First-principles data

Within GGA-PBEsol, interstitial O at the asymmetric 52.2° grain boundary (3 -4 0)/(2 -11 10) (Σ75) in bcc W (site ranked 3 of 117 from the most stable by a learned potential, 0.66 solute atoms per nm²) (remark: not checked against measurements) is found to have a solute energy relative to that at its most favourable site in bulk W (negative values indicate a segregation tendency) of -3.18 eV.